Simulation summary

Compound; Symmetry; System; Method; Result; lab value
Li3BN2; P21/c; -; r2SCAN; "mass density 1.78 g/cm^3; energy relative to the most stable decomposition products -203 meV atom⁻¹; cohesive energy (E_coh) 4.38 eV/atom"; density 1.74 g/cm³ (β, monoclinic, experimental density)
ScPd6Sn; #123; -; r2SCAN; "mass density 10.48 g/cm^3; energy relative to the most stable decomposition products 1 meV atom⁻¹; cohesive energy (E_coh) 4.66 eV/atom; DOS(EF) 0.30 per eV per atom"; -
Nd4CuAl3O12; #2; -; r2SCAN; "mass density 7.01 g/cm^3; energy relative to the most stable decomposition products 27 meV atom⁻¹"; -
V13S27; #2; -; r2SCAN; "mass density 3.29 g/cm^3; energy relative to the most stable decomposition products 33 meV atom⁻¹; cohesive energy (E_coh) 4.50 eV/atom; DOS(EF) 0.14 per eV per atom"; -
TiVO4(OH); #14; -; r2SCAN+U; "mass density 3.17 g/cm^3; energy relative to the most stable decomposition products 6 meV atom⁻¹"; -
Hg2OCl; #13; -; r2SCAN+rVV10; "mass density 8.84 g/cm^3; energy relative to the most stable decomposition products 140 meV atom⁻¹; cohesive energy (E_coh) 1.87 eV/atom"; Hg2OCl (terlinguaite, C2/c): density 9.31 g/cm³ (X-ray)
ZnGaOF3; #31; -; r2SCAN+rVV10; "mass density 5.33 g/cm^3; energy relative to the most stable decomposition products 17 meV atom⁻¹; cohesive energy (E_coh) 4.25 eV/atom"; -
KNaLiTlF6; #4; -; r2SCAN; "mass density 4.46 g/cm^3; cohesive energy (E_coh) 3.72 eV/atom"; -
TaInSi; P4/nmm; -; r2SCAN; "mass density 9.71 g/cm^3; cohesive energy (E_coh) 5.04 eV/atom; DOS(EF) 0.503 per eV per atom"; -
Zr2CN; #194; -; r2SCAN; "mass density 6.73 g/cm^3; energy relative to the most stable decomposition products 186 meV atom⁻¹; cohesive energy (E_coh) 7.29 eV/atom; DOS(EF) 0.29 per eV per atom"; -
CdSn4Se5; #156; -; r2SCAN+rVV10; "mass density 5.85 g/cm^3; energy relative to the most stable decomposition products 55 meV atom⁻¹; cohesive energy (E_coh) 3.34 eV/atom"; -
Er2ScNi2; #148; -; r2SCAN; "mass density 8.18 g/cm^3; energy relative to the most stable decomposition products 13 meV atom⁻¹; DOS(EF) 0.92 per eV per atom"; -
KNaTeOF6; #14; -; r2SCAN; "mass density 3.47 g/cm^3; cohesive energy (E_coh) 3.57 eV/atom"; -
La3Th2Ti2N8; #139; -; r2SCAN; "mass density 7.76 g/cm^3; energy relative to the most stable decomposition products 115 meV atom⁻¹; cohesive energy (E_coh) 6.44 eV/atom; DOS(EF) 0.12 per eV per atom"; -
Li2TbYTe4; #10; -; r2SCAN+rVV10; "mass density 5.62 g/cm^3; energy relative to the most stable decomposition products 35 meV atom⁻¹"; -
Ti11MoSn6; #162; -; r2SCAN; "mass density 6.80 g/cm^3; energy relative to the most stable decomposition products 43 meV atom⁻¹; cohesive energy (E_coh) 4.60 eV/atom; DOS(EF) 0.41 per eV per atom"; -
SrY2Al2Ge2Te3; #8; -; r2SCAN+rVV10; "mass density 4.93 g/cm^3; energy relative to the most stable decomposition products 62 meV atom⁻¹; cohesive energy (E_coh) 4.45 eV/atom"; -
Cs4MgSe3; #2; -; r2SCAN+rVV10; "mass density 4.38 g/cm^3; energy relative to the most stable decomposition products 22 meV atom⁻¹; cohesive energy (E_coh) 3.04 eV/atom"; -
ThPd4Pt8; #139; -; r2SCAN; "mass density 17.02 g/cm^3; energy relative to the most stable decomposition products 141 meV atom⁻¹; cohesive energy (E_coh) 5.50 eV/atom; DOS(EF) 1.12 per eV per atom"; -
Ti4N5; #87; -; r2SCAN; "mass density 4.74 g/cm^3; energy relative to the most stable decomposition products 43 meV atom⁻¹; cohesive energy (E_coh) 6.47 eV/atom; DOS(EF) 0.22 per eV per atom"; -
RaSi; #19; -; r2SCAN; "mass density 6.16 g/cm^3; energy relative to the most stable decomposition products 50 meV atom⁻¹; cohesive energy (E_coh) 3.36 eV/atom"; -
Li27O13; Fm-3m; no spin; r2SCAN; "mass density 2.01 g/cm^3; cohesive energy (E_coh) 3.90 eV/atom"; -
Ta4Mo9Sb2As2; #12; no spin; r2SCAN; "mass density 11.04 g/cm^3; cohesive energy (E_coh) 5.60 eV/atom; DOS(EF) 0.715 per eV per atom"; -
Ni2GeO4; #62; -; r2SCAN+U; "mass density 5.65 g/cm^3; energy relative to the most stable decomposition products 48 meV atom⁻¹"; -
RbBa2Pt8; #8; -; r2SCAN; "mass density 11.67 g/cm^3; energy relative to the most stable decomposition products 24 meV atom⁻¹; cohesive energy (E_coh) 5.14 eV/atom; DOS(EF) 0.37 per eV per atom"; -
Sc12AlSe16; P2/m; -; r2SCAN; "mass density 4.71 g/cm^3; energy relative to the most stable decomposition products 70 meV atom⁻¹; cohesive energy (E_coh) 5.01 eV/atom; DOS(EF) 0.38 per eV per atom"; -
Li2SiN2; I-42d; -; r2SCAN; "mass density 2.53 g/cm^3; energy relative to the most stable decomposition products -52 meV atom⁻¹; cohesive energy (E_coh) 4.60 eV/atom"; -
LiCa2Mg2AlN4; #14; -; r2SCAN; "mass density 2.96 g/cm^3; energy relative to the most stable decomposition products 14 meV atom⁻¹; cohesive energy (E_coh) 4.28 eV/atom"; -
InGaI3; #14; -; r2SCAN+rVV10; "mass density 4.88 g/cm^3; energy relative to the most stable decomposition products -22 meV atom⁻¹; cohesive energy (E_coh) 2.55 eV/atom"; -
Cu4Al6P16S; Fd-3m; -; r2SCAN+rVV10; "mass density 3.12 g/cm^3; energy relative to the most stable decomposition products 103 meV atom⁻¹; cohesive energy (E_coh) 4.01 eV/atom; DOS(EF) 0.32 per eV per atom"; -
KNb13O33; #1; -; r2SCAN; "mass density 4.41 g/cm^3; energy relative to the most stable decomposition products 2 meV atom⁻¹; cohesive energy (E_coh) 6.67 eV/atom"; -
Mn2Co2NiGeSb; Pmn21; -; r2SCAN; "mass density 8.29 g/cm^3; energy relative to the most stable decomposition products 56 meV atom⁻¹; cohesive energy (E_coh) 4.12 eV/atom; DOS(EF) 0.36 per eV per atom"; -